Computed values

| compound | symmetry | method | remark | resistivity at 300 K [μΩ cm] |
|---|---|---|---|---|
| TaWSi4 | Cmmm | GGA-PBEsol | - | 12.1 |
| VNbN2 | P-6m2 | GGA-PBEsol | doubtful | 31.1 |